{"formula": "Nb₆PtAl", "sg": "Pm3̄", "xc": "LDA", "near-Fermi-level density of states (DOS, window half-width ≈ 0.4 eV) [states/eV per atom]": 1.187}
{"formula": "LaAu₃", "sg": "P6₃/mmc", "xc": "r²SCAN", "near-Fermi-level density of states (DOS, window half-width ≈ 0.4 eV) [states/eV per atom]": 0.358, "VRH shear modulus G [GPa]": 25.44, "VRH Young's modulus [GPa]": 69.48, "elastic stiffness coefficient c11 [GPa]": 100.4, "elastic stiffness coefficient c12 [GPa]": 61.03, "elastic stiffness coefficient c13 [GPa]": 87.11}
{"formula": "Pd₆SnTe₂", "sg": "Cm", "xc": "N12", "near-Fermi-level density of states (DOS, window half-width ≈ 0.4 eV) [states/eV per atom]": 0.466}
{"formula": "A15 Ti₃Pt", "case": "Pt-site Ir, with 25% iridium", "xc": "HSE06", "near-Fermi-level density of states (DOS, window half-width ≈ 0.4 eV) [states/eV per atom]": 0.886}
{"formula": "Ga₂Al", "sg": "P4/mmm", "case": "neutral interstitial Al, 54 atoms per supercell", "xc": "HSE06", "near-Fermi-level density of states (DOS, window half-width ≈ 0.4 eV) [states/eV per atom]": 0.332}
{"formula": "hexagonal Pt₂Si", "case": "Si-site Ge (site 1 of 2), with 16.7% germanium", "xc": "HISS", "near-Fermi-level density of states (DOS, window half-width ≈ 0.4 eV) [states/eV per atom]": 0.162}
{"formula": "CrB-type ZrAl", "sg": "Cmcm", "case": "Zr-site Ta, on 1 of 12 sublattice sites", "xc": "optB88-vdW", "near-Fermi-level density of states (DOS, window half-width ≈ 0.4 eV) [states/eV per atom]": 0.771}
{"formula": "Ti₂NbAl₅", "sg": "I4/mmm", "case": "Al-site Zn (next to 8 Al and 4 Nb), on 1 of 25 sublattice sites", "xc": "r²SCAN", "near-Fermi-level density of states (DOS, window half-width ≈ 0.4 eV) [states/eV per atom]": 0.536}
{"formula": "Co₂AlSi₂", "sg": "P3̄m1", "xc": "r2SCAN+SOC", "near-Fermi-level density of states (DOS, window half-width ≈ 0.4 eV) [states/eV per atom]": 0.319}
{"formula": "Zr₂TaSnSe₈", "case": "neutral antisite Sn on the Se sublattice (site 7 of 8) in a sheet, 36 atoms per supercell", "xc": "r2SCAN+SOC", "near-Fermi-level density of states (DOS, window half-width ≈ 0.4 eV) [states/eV per atom]": 0.169}
{"formula": "Y₂PdAu₃Ga₄", "sg": "P4̄m2", "case": "neutral Au vacancy (5-fold site), 30 atoms per supercell", "xc": "HSE06", "near-Fermi-level density of states (DOS, window half-width ≈ 0.4 eV) [states/eV per atom]": 0.407}
{"formula": "Ti2Al", "sg": "I4/mmm", "case": "Cd substituting for Al, 1 in 9", "xc": "r2SCAN+SOC", "near-Fermi-level density of states (DOS, window half-width ≈ 0.4 eV) [states/eV per atom]": 0.767}
{"formula": "A15 Nb₃Si", "sg": "Pm3̄n", "case": "Si-site Ge, on 1 of 8 sublattice sites", "xc": "HSE12s", "near-Fermi-level density of states (DOS, window half-width ≈ 0.4 eV) [states/eV per atom]": 0.874}
{"formula": "CuZnBi", "sg": "F4̄3m", "case": "neutral Cu vacancy, 24 atoms per supercell", "xc": "HSE06", "near-Fermi-level density of states (DOS, window half-width ≈ 0.4 eV) [states/eV per atom]": 0.279}
{"formula": "TaWMo₅", "sg": "I4mm", "xc": "SCAN+rVV10", "near-Fermi-level density of states (DOS, window half-width ≈ 0.4 eV) [states/eV per atom]": 0.454}
{"formula": "Sc₄SiS₃", "sg": "I4/mmm", "case": "S-site Te (site 1 of 2), on 1 of 12 sublattice sites", "xc": "PBEsol", "near-Fermi-level density of states (DOS, window half-width ≈ 0.4 eV) [states/eV per atom]": 0.376}
{"formula": "Au₆AgSn", "sg": "P6̄m2", "xc": "HSE06", "near-Fermi-level density of states (DOS, window half-width ≈ 0.4 eV) [states/eV per atom]": 0.230}
{"formula": "Ag8Al3", "sg": "C2/m", "case": "neutral Al-on-Ag antisite (site 3 of 4), 33-atom cell", "xc": "HSE03", "near-Fermi-level density of states (DOS, window half-width ≈ 0.4 eV) [states/eV per atom]": 0.233}
{"formula": "NiB₄", "sg": "R3̄m", "case": "B-site Ga (7-fold site), on 1 of 52 sublattice sites", "xc": "PBEsol", "near-Fermi-level density of states (DOS, window half-width ≈ 0.4 eV) [states/eV per atom]": 0.174}
{"formula": "Pt₅Pd₂Zn", "sg": "Pbam", "case": "Pt-site Mn (site 3 of 3), with 10% manganese", "xc": "TASK", "near-Fermi-level density of states (DOS, window half-width ≈ 0.4 eV) [states/eV per atom]": 0.833, "spin polarization near the Fermi level [%]": -1.36, "total spin moment per cell [Bohr magnetons]": 5.527, "maximum local spin moment [Bohr magnetons]": 4.271}
{"formula": "FeCoGaSi", "sg": "F-43m", "case": "neutral Ga vacancy, 32-atom cell", "xc": "PBEsol", "near-Fermi-level density of states (DOS, window half-width ≈ 0.4 eV) [states/eV per atom]": 0.424}
{"formula": "MnAu4Al2", "sg": "I4/mmm", "case": "neutral Al vacancy, 28-atom cell", "xc": "HSE06", "near-Fermi-level density of states (DOS, window half-width ≈ 0.4 eV) [states/eV per atom]": 0.325, "spin polarization near the Fermi level [%]": -0.75, "maximum local spin moment [Bohr magnetons]": 4.332}
{"formula": "NbPd₁₄Au", "sg": "P4/mmm", "case": "neutral antisite Au on the Pd sublattice (site 2 of 5), 32 atoms per supercell", "xc": "HSE06", "near-Fermi-level density of states (DOS, window half-width ≈ 0.4 eV) [states/eV per atom]": 0.655}
{"formula": "Sr₄Pd₃AuZn₄", "sg": "Pm", "xc": "r²SCAN", "near-Fermi-level density of states (DOS, window half-width ≈ 0.4 eV) [states/eV per atom]": 0.440, "VRH shear modulus G [GPa]": 22.56, "VRH Young's modulus [GPa]": 59.88, "ΔE_mix vs. Pnma SrPdZn and Pnma SrAuZn [meV/atom]": 3.192, "νH": 0.327, "longitudinal sound speed in the polycrystalline material [km s⁻¹]": 3.563}
{"formula": "Zr₃Pd₄P₄", "sg": "Immm", "xc": "MVS", "near-Fermi-level density of states (DOS, window half-width ≈ 0.4 eV) [states/eV per atom]": 0.356}
{"formula": "ordered Zr₃In₀.₇₅Ga₀.₂₅", "sg": "P4/mmm", "case": "neutral antisite In on the Zr sublattice (site 2 of 5), 32 atoms per supercell", "xc": "PBEsol", "near-Fermi-level density of states (DOS, window half-width ≈ 0.4 eV) [states/eV per atom]": 0.905}
{"formula": "Hf3ZrNi6", "sg": "Cm", "xc": "HSE06", "near-Fermi-level density of states (DOS, window half-width ≈ 0.4 eV) [states/eV per atom]": 0.659, "ΔE_mix vs. Cmce Zr₂Ni₃ and Cmce Hf₂Ni₃ [meV/atom]": -2.828}
{"formula": "PtAuGa2", "sg": "Pmc21", "xc": "PBEsol", "near-Fermi-level density of states (DOS, window half-width ≈ 0.4 eV) [states/eV per atom]": 0.272, "VRH shear modulus G [GPa]": 42.46, "VRH Young's modulus [GPa]": 115.2, "νH": 0.356, "longitudinal sound speed in the polycrystalline material [km s⁻¹]": 3.764, "aggregate shear-wave velocity VS [km s⁻¹]": 1.779}
{"formula": "Zr₃InN", "sg": "Cmcm", "xc": "HSEsol", "near-Fermi-level density of states (DOS, window half-width ≈ 0.4 eV) [states/eV per atom]": 0.408}
{"formula": "Ti₄TaGe₃", "sg": "I4/mcm", "case": "neutral Ta vacancy, 32 atoms per supercell", "xc": "BEEF-vdW", "near-Fermi-level density of states (DOS, window half-width ≈ 0.4 eV) [states/eV per atom]": 0.912}
{"formula": "CuGe₂As₃", "sg": "Cm", "case": "As-site Se (next to 2 Cu and 2 Ge), on 1 of 15 sublattice sites", "xc": "r2SCAN+SOC", "near-Fermi-level density of states (DOS, window half-width ≈ 0.4 eV) [states/eV per atom]": 0.174}
{"formula": "Lu₃In₅", "sg": "Cmmm", "xc": "OFR2", "near-Fermi-level density of states (DOS, window half-width ≈ 0.4 eV) [states/eV per atom]": 0.507}